## O dangling bond (backed by one Si) with added H near the interface of SiO2 on Si(001) under 1.5% biaxial tension, distance from interface 1 into the amorphous SiO2: 5.4 Å
HSE06 hybrid DFT results
remark: one site in one model; a lower structure may be missing; this method missed its lab check
binding energy (positive if bound) relative to a free H atom (charge 0 before and after): 5.39 eV
binding energy (positive if bound) relative to a free H atom (Fermi level at the VBM of Si): 5.21 eV
binding energy (positive if bound) relative to a free H atom (Fermi level at mid-gap of Si): 4.77 eV
binding energy (positive if bound) relative to a free H atom (Fermi level at the CBM of Si): 4.33 eV

## near-interface Si vacancy with added H at Si2N2O on Si(001), 3.5 Å deep in Si, measured from interface 1
HSE06 hybrid DFT results
remark: one site in one model; a nearby site is lower; a lower state of another sort isn't counted; a broken-symmetry spin state; not checked against measurements
binding energy (positive if bound) relative to a free H atom (charge -1 before and after): 3.27 eV

## C_O with an additional H near the a-SiO2/a-InGaZnO4 interface, model 2, distance from interface 1 into the amorphous InGaZnO4: 6.6 Å
r2SCAN meta-GGA results
remark: one site in one model; includes a wider rearrangement of the stack; not checked against measurements
binding energy (positive if bound) relative to a free H atom (charge +2 before and after): 2.70 eV
binding energy (positive if bound) relative to a free H atom (charge +1 before and after): 3.11 eV

## H-decorated In vacancy near the interface of amorphous HfO2 on amorphous In2O3, distance from interface 1 into the amorphous In2O3: 0.8 Å
HSE06 hybrid DFT results
remark: one site in one model; includes a wider rearrangement of the stack; not checked against measurements
binding energy (positive if bound) relative to a free H atom (charge +2 before and after): 4.66 eV
binding energy (positive if bound) relative to a free H atom (Fermi level at the VBM of amorphous In2O3): 5.49 eV
binding energy (positive if bound) relative to a free H atom (Fermi level at mid-gap of amorphous In2O3): 4.66 eV

## P on Si's site with added H near the interface of HfO2/SiO2 on Si(001), at a depth of 3.1 Å in Si, measured from interface 1 between its upper (001) face and SiO2
r2SCAN meta-GGA results
remark: one site in one model; not checked against measurements
binding energy (positive if bound) relative to a free H atom (charge +1 before and after): 1.04 eV

## B on Si's site with added H near the interface of Si3N4 on Si(001), 0.7 Å into the Si from interface 1
HSE06 hybrid DFT results
remark: one site in one model; includes a wider rearrangement of the stack; not checked against measurements
binding energy (positive if bound) relative to a free H atom (charge +1 before and after): 2.12 eV
binding energy (positive if bound) relative to a free H atom (charge 0 before and after): 2.84 eV
binding energy (positive if bound) relative to a free H atom (charge -1 before and after): 1.82 eV
binding energy (positive if bound) relative to a free H atom (Fermi level at the VBM of Si): 2.48 eV
binding energy (positive if bound) relative to a free H atom (Fermi level at mid-gap of Si): 2.84 eV
binding energy (positive if bound) relative to a free H atom (Fermi level at the CBM of Si): 2.27 eV

## Ga vacancy-H complex in the near-interface region of Al2O3 on (0001) GaN, Al2O3/GaN interface 1, gallium-polar (0001) orientation of the GaN, 0.8 Å into the GaN
r2SCAN meta-GGA results
remark: one site in one model; the defect moves or rebonds away from this site; includes a wider rearrangement of the stack; not checked against measurements
binding energy (positive if bound) relative to a free H atom (charge +4 before and after): 4.48 eV
binding energy (positive if bound) relative to a free H atom (charge +3 before and after): 3.93 eV
binding energy (positive if bound) relative to a free H atom (charge +2 before and after): 4.17 eV
binding energy (positive if bound) relative to a free H atom (charge +1 before and after): 3.60 eV
binding energy (positive if bound) relative to a free H atom (Fermi level at the VBM of GaN): 4.13 eV

## substitutional copper (Cu_Ga) with additional hydrogen near the a-HfO2/a-InGaZnO4 heterointerface, distance from interface 1 into the amorphous InGaZnO4: 3.1 Å
HSE06 hybrid DFT results
remark: one site in one model; not checked against measurements
binding energy (positive if bound) relative to a free H atom (charge 0 before and after): 5.02 eV
binding energy (positive if bound) relative to a free H atom (Fermi level at the VBM of amorphous InGaZnO4): 5.90 eV
binding energy (positive if bound) relative to a free H atom (Fermi level at mid-gap of amorphous InGaZnO4): 5.02 eV
binding energy (positive if bound) relative to a free H atom (Fermi level at the CBM of amorphous InGaZnO4): 3.71 eV

## an N dangling bond (backed by two Si) with added H near the interface of Si3N4 on the polar faces of Al0.25Ga0.75N, 3.3 Å into the amorphous Si3N4 from interface 1, the metal face, (0001), of Al0.25Ga0.75N against Si3N4
HISS results
remark: one site in one model; the defect moves or rebonds away from this site; a lower structure may be missing; not checked against measurements
binding energy (positive if bound) relative to a free H atom (Fermi level at mid-gap of Al0.25Ga0.75N): 3.85 eV
binding energy (positive if bound) relative to a free H atom (Fermi level at the CBM of Al0.25Ga0.75N): 1.54 eV

## H-decorated O vacancy near the interface of amorphous La2O3 on amorphous SiO2, distance from interface 1 into the amorphous La2O3: 6.1 Å
r2SCAN meta-GGA results
remark: one site in one model; includes a wider rearrangement of the stack; not checked against measurements
binding energy (positive if bound) relative to a free H atom (charge +1 before and after): 3.44 eV
binding energy (positive if bound) relative to a free H atom (Fermi level at the CBM of amorphous La2O3): 2.39 eV

## an O vacancy with added H near the interface of amorphous HfO2 on amorphous Al2O3, 1.9 Å into the amorphous HfO2 from interface 1
HISS results
remark: one site in one model; the defect moves or rebonds away from this site; a lower structure may be missing; the passivant doesn't stay bonded at the defect; a nearby site is lower; a lower state of another sort isn't counted; includes a wider rearrangement of the stack; its depth differs with its charge; not checked against measurements
binding energy (positive if bound) relative to a free H atom (charge +2 before and after): -1.07 eV

## an O vacancy with added H near the interface of amorphous ZrO2 on amorphous Al2O3, 5.2 Å into the amorphous Al2O3 from interface 1
HISS results
remark: one site in one model; a nearby site is lower; a lower state of another sort isn't counted; a lower structure may be missing; the passivant doesn't stay bonded at the defect; includes a wider rearrangement of the stack; its depth differs with its charge; not checked against measurements
binding energy (positive if bound) relative to a free H atom (Fermi level at the VBM of amorphous ZrO2): 7.36 eV
binding energy (positive if bound) relative to a free H atom (Fermi level at mid-gap of amorphous ZrO2): 4.43 eV

## near-interfacial V_O (H added) in GeO2/Ge(001), distance from interface 1 into the amorphous GeO2: 0.4 Å
HISS results
remark: one site in one model; not checked against measurements
binding energy (positive if bound) relative to a free H atom (charge +1 before and after): 3.20 eV
binding energy (positive if bound) relative to a free H atom (Fermi level at the VBM of Ge): 2.99 eV
binding energy (positive if bound) relative to a free H atom (Fermi level at mid-gap of Ge): 2.53 eV

## O vacancy with added H near the interface of SiO2 on the polar faces of 4H-SiC, 5.0 Å into a-SiO2 from interface 1 (a-SiO2 on Si-face (0001) 4H-SiC)
HISS results
remark: one site in one model; not checked against measurements
binding energy (positive if bound) relative to a free H atom (charge +1 before and after): 4.30 eV
binding energy (positive if bound) relative to a free H atom (charge 0 before and after): 2.09 eV
binding energy (positive if bound) relative to a free H atom (Fermi level at the VBM of 4H-SiC): 3.26 eV
binding energy (positive if bound) relative to a free H atom (Fermi level at mid-gap of 4H-SiC): 2.20 eV
binding energy (positive if bound) relative to a free H atom (Fermi level at the CBM of 4H-SiC): 2.09 eV

## H-decorated O vacancy near the interface of amorphous ZrO2 on amorphous SiO2, distance from interface 1 into the amorphous ZrO2: 0.3 Å
HISS results
remark: one site in one model; includes a wider rearrangement of the stack; its depth differs with its charge; not checked against measurements
binding energy (positive if bound) relative to a free H atom (charge -1 before and after): 3.32 eV
binding energy (positive if bound) relative to a free H atom (Fermi level at the CBM of amorphous ZrO2): 2.96 eV

## (V_S + H) complex near the h-BN/monolayer-MoS2 interface, 1.5 Å from interface 1 in monolayer MoS2
HISS results
remark: one site in one model; includes a wider rearrangement of the stack; a broken-symmetry spin state; not checked against measurements
binding energy (positive if bound) relative to a free H atom (charge -1 before and after): 2.83 eV
binding energy (positive if bound) relative to a free H atom (Fermi level at the CBM of monolayer MoS2): 2.82 eV

## a Ga dangling bond (backed by three N) with added H near the interface of SiO2 on the polar faces of Al0.25Ga0.75N, 0.6 Å into the Al0.25Ga0.75N from interface 1, the metal face, (0001), of Al0.25Ga0.75N against SiO2
r2SCAN meta-GGA results
remark: one site in one model; a lower structure may be missing; a form with H as a separate proton is probably lower; not checked against measurements
binding energy (positive if bound) relative to a free H atom (charge 0 before and after): 3.38 eV
binding energy (positive if bound) relative to a free H atom (Fermi level at the VBM of Al0.25Ga0.75N): 1.00 eV

## substitutional carbon (C_O) with additional hydrogen near the a-Al2O3/a-InGaZn4O7 heterointerface, distance from interface 1 into the amorphous InGaZn4O7: 1.9 Å
HISS results
remark: one site in one model; includes a wider rearrangement of the stack; not checked against measurements
binding energy (positive if bound) relative to a free H atom (charge +3 before and after): 2.30 eV
binding energy (positive if bound) relative to a free H atom (charge +1 before and after): 3.31 eV
binding energy (positive if bound) relative to a free H atom (charge -1 before and after): 2.74 eV
binding energy (positive if bound) relative to a free H atom (Fermi level at the CBM of amorphous InGaZn4O7): 2.23 eV

## F on N's site with added H near the interface of Si3N4 on the polar faces of GaN, in the GaN, 3.2 Å away from interface 1 with Si3N4, gallium face (0001)
r2SCAN meta-GGA results
remark: one site in one model; its depth differs with its charge; not checked against measurements
binding energy (positive if bound) relative to a free H atom (charge +2 before and after): 0.32 eV
binding energy (positive if bound) relative to a free H atom (Fermi level at the VBM of GaN): 2.05 eV

## near-interfacial V_O (H added) in Si4O5N2/Si(001), 0.6 Å deep in Si, measured from interface 2
HISS results
remark: one site in one model; a nearby site is lower; a lower state of another sort isn't counted; not checked against measurements
binding energy (positive if bound) relative to a free H atom (charge 0 before and after): 1.83 eV
binding energy (positive if bound) relative to a free H atom (Fermi level at the VBM of Si): 2.55 eV
binding energy (positive if bound) relative to a free H atom (Fermi level at mid-gap of Si): 1.85 eV
binding energy (positive if bound) relative to a free H atom (Fermi level at the CBM of Si): 1.88 eV